Simulation summary

interstitial oxygen close to the interface of SiO2 with the (11-20) face of 4H-SiC, on the amorphous SiO2 side of interface 1 at 0.8 Å, 2 Si neighbours in the 0 state and 2 Si in the -2 state, Fermi level at the valence-band maximum of 4H-SiC, isolated O2 molecules as reservoir
functional: hybrid DFT (HSE06)
remark: one site in one model; the defect moves or rebonds away from this site; not checked against measurements
defect formation energy E_f for q = 0: -0.92 eV

SiH2I/IrSi(011) (b < a < c setting, Si-terminated) with 8.3 I/nm² preadsorbed, slab area 1.57 × 10⁻¹⁴ cm² per cell
functional: rev-vdW-DF2
remark: this method missed its lab check on clean surfaces; the layer rearranges into a higher form than its reference, and a lower one may exist; an adsorbed state may be short-lived
energy of formation from SiH4(g), HI(g) and H2(g): -0.77 eV
ΔE_ads relative to the clean surface (positive = weaker adsorption): 1.81 eV

V_N near the SiO2/Al0.25Ga0.75N interface on the polar faces of Al0.25Ga0.75N, 0.7 Å into the Al0.25Ga0.75N from interface 2, the N face, (000-1), of Al0.25Ga0.75N against SiO2, at a site bonded to 1 Al + 2 Ga + 1 Si, Fermi level at the VBM of Al0.25Ga0.75N, against N2 molecules
functional: HISS
remark: one site in one model; the defect moves or rebonds away from this site; includes a wider rearrangement of the stack; its rebonding leaves an atom further out short of a bond; not checked against measurements
defect formation energy E_f for q = +2: -1.27 eV

COOH adsorbed on Mo(110) precovered with 1.1 PhMe per nm², slab area 1.75 × 10⁻¹⁴ cm² per cell
functional: r2SCAN+rVV10//rev-vdW-DF2
remark: the same calculation in rev-vdW-DF2 missed its lab check on clean surfaces
energy of formation from H2O(g), CH4(g) and H2(g): 0.59 eV

H interstitial near the amorphous La2O3/amorphous SiO2 interface, 4.0 Å into amorphous La2O3 from interface 1, bonded to 1 La + 1 O at charge +1 and to 3 La at charge -1, EF at the VBM of amorphous La2O3, vs H2 molecules
functional: DFT (r2SCAN)
remark: one site in one model; not checked against measurements
defect formation energy E_f for q = +1: -2.60 eV

H* on Al-terminated Al3Ti(110) with C preadsorbed at a coverage of 10.7 nm⁻², slab area 1.4 × 10⁻¹⁴ cm² per cell
functional: r2SCAN+rVV10//rev-vdW-DF2
remark: the same calculation in rev-vdW-DF2 missed its lab check on clean surfaces; the surface itself rearranges; the layer rearranges into a lower form than its reference; the layer has a lower arrangement that the search missed; may include a further rebuilding of the surface
formation energy with H2(g) as the reference state: -0.81 eV
ΔE_ads relative to the clean surface (positive = weaker adsorption): -0.63 eV

RhCl2/Rh(100) adsorption system
functional: r2SCAN+rVV10//rev-vdW-DF2
remark: the same calculation in rev-vdW-DF2 missed its lab check
E_f [reference phases: Rh(s), HCl(g), H2(g)]: -2.29 eV

Co(CO)(NO)(ads) on (Al,Co)-terminated CoAl(110) with O preadsorbed at 11.0 nm⁻², slab area 0.91 × 10⁻¹⁴ cm² per cell
functional: rev-vdW-DF2
remark: this method missed its lab check on clean surfaces; the surface itself rearranges
formation energy referenced to solid Co and gas-phase CH4, H2O, NH3 and H2: 3.91 eV

H* on Ir(211) at an acac* precoverage of 2.2 nm⁻², 1.82 nm² cell, acac: acetylacetonate
functional: r2SCAN+rVV10//rev-vdW-DF2
remark: the same calculation in rev-vdW-DF2 missed its lab check on clean surfaces
formation energy with H2(g) as the reference state: -0.63 eV

adsorbed CH2 on Ru(0001) bearing 2.9 preadsorbed trimethylenemethane (tmm) units per nm², 1.02 nm² cell, tmm: trimethylenemethane
functional: optB88-vdW//rev-vdW-DF2
remark: the same calculation in rev-vdW-DF2 missed its lab check on clean surfaces
formation energy w.r.t. CH4(g) + H2(g): 0.94 eV
ΔE_ads relative to the clean surface (positive = weaker adsorption): 0.44 eV

Al(MeCp)(CH3) adsorbed on Al-terminated D023-ZrAl3(110)
functional: RPBE//rev-vdW-DF2
remark: the same calculation in rev-vdW-DF2 missed its lab check; some starts fell apart, so it may be short-lived
E_f [reference phases: Al(s), CH4(g), H2(g)]: 7.57 eV

F on O's site in amorphous Ga-Zn oxide (Ga:Zn = 1:1), mean over 5 sites with 1 Ga + 1 Zn around the defect's anion, Fermi level at the conduction band minimum, against ½F2 and ½O2
functional: hybrid DFT (HSE06)
remark: a learned potential made the glass; not checked against measurements; some of its traps are shallow in r2SCAN, and may ionise in a larger cell
E^f (q = -1): 0.51 eV

an In vacancy near the interface of HfO2 on In-terminated InAs(001), 0.2 Å into the InAs from interface 2, the lower cation-terminated (001) face of InAs against HfO2, at a site bonded to 2 As + 3 O, Fermi level at the VBM of InAs, against tetragonal In
functional: HISS
remark: one site in one model; includes a wider rearrangement of the stack; the defect moves or rebonds away from this site; not converged with the cell's size; a hybrid's energy for a metal is a doubtful reference; not checked against measurements
defect formation energy E_f for q = +1: 1.73 eV
defect formation energy E_f for q = -3: 4.90 eV

F on O's site in amorphous In-Ga-Zn oxide (In:Ga:Zn = 1:3:6), at an O site originally bonded to Ga at 1.93 Å, Zn at 1.96 Å, Zn at 1.99 Å, Zn at 2.05 Å, Fermi level at the conduction band minimum, against ½F2 and ½O2
functional: DD-PBE0
remark: a learned potential made the glass; not checked against measurements; one site in one model; includes a lasting rearrangement of the glass
E^f (q = +1): -0.44 eV

cyclo[CH2CH2CH2CH2CH]/η2-CuAl(001), Al/Cu termination, axes b < c < a
functional: r2SCAN+rVV10//rev-vdW-DF2
remark: the same calculation in rev-vdW-DF2 missed its lab check
formation energy w.r.t. CH4(g) + H2(g): 3.67 eV

O_i near the SiO2/Si0.75Ge0.25(001) interface, Si0.75Ge0.25 strained to Si, 1.8 Å into the Si0.75Ge0.25 from interface 1, bonded to 2 Si at charge 0, bonded to 2 Si at charge -2, Fermi level at the VBM of Si0.75Ge0.25, against O2 molecules
functional: HISS
remark: one site in one model; its rebonding leaves an atom further out short of a bond; its depth differs with its charge; not checked against measurements
defect formation energy E_f for q = -1: 0.20 eV

CH2C(C)O adsorbed on the Al/Ru termination of RuAl(110)
functional: r2SCAN+rVV10//rev-vdW-DF2
remark: the same calculation in rev-vdW-DF2 missed its lab check; the slab's lower magnetic state isn't used
energy of formation from CH4(g), H2O(g) and H2(g): 3.56 eV

C2 adsorbed on Ru/Si-terminated CsCl-type RuSi(110) precovered with 12.3 Si per nm², slab area 0.97 × 10⁻¹⁴ cm² per cell
functional: optB88-vdW//rev-vdW-DF2
remark: the same calculation in rev-vdW-DF2 missed its lab check on clean surfaces; the surface itself rearranges
formation energy w.r.t. CH4(g) + H2(g): 3.88 eV
ΔE_ads relative to the clean surface (positive = weaker adsorption): -0.35 eV

O vacancy near the interface in HfO2/SiO2/Si(001), 0.4 Å into the amorphous SiO2 from interface 3, the second interface of SiO2 with HfO2, at a site bonded to 2 Hf + 1 Si, Fermi level at the VBM of Si, against O2 molecules
functional: DFT (r2SCAN)
remark: one site in one model; not converged with the cell's size; not checked against measurements
defect formation energy E_f for q = +2: 6.64 eV

Pt(cyclo[CCHCHCHCH])(CH3)3 adsorbed on Pt(111)
functional: rev-vdW-DF2
remark: this method missed its lab check; an adsorbate's ring lies on the surface, and has nearly left its metal; a pose with a barely broken bond is lower; some starts fell apart, so it may be short-lived
E_f [reference phases: Pt(s), CH4(g), H2(g)]: 6.90 eV

SiHCl2 adsorbate on delta-Ni2Si(100) indexed with b < a < c, Ni termination, precovered with CH2CHCH2 at 2.9 nm⁻², slab area 1.05 × 10⁻¹⁴ cm² per cell
functional: RPBE//rev-vdW-DF2
remark: the same calculation in rev-vdW-DF2 missed its lab check on clean surfaces
energy of formation from HCl(g), SiH4(g) and H2(g): -1.24 eV
ΔE_ads relative to the clean surface (positive = weaker adsorption): 1.08 eV

Ge vacancy near the SiO2/relaxed Si0.25Ge0.75(001) interface, 4.7 Å inside the Si0.25Ge0.75 at interface 2, a site bonded to 3 Ge and 1 Si, Fermi level at Si0.25Ge0.75 VBM, with Ge as reservoir
functional: HISS
remark: one site in one model; a nearby site is lower; a lower state of another sort isn't counted; includes a wider rearrangement of the stack; the carrier is trapped on other atoms nearby; not checked against measurements
defect formation energy E_f for q = +1: 3.93 eV

SiH3SiH2SiH2 on Si-terminated Mo3Si(110) with 8.9 preadsorbed Si atoms per nm², slab area 1.35 × 10⁻¹⁴ cm² per cell
functional: optB88-vdW//rev-vdW-DF2
remark: the same calculation in rev-vdW-DF2 missed its lab check on clean surfaces
formation energy w.r.t. SiH4(g) + H2(g): -0.81 eV

Hf(CH3O)(MeCp)2(NH3) adsorbed on Hf/N-terminated HfN(100)
functional: RPBE//rev-vdW-DF2
remark: the same calculation in rev-vdW-DF2 missed its lab check
formation energy referenced to solid Hf and gas-phase CH4, H2O, NH3 and H2: 13.76 eV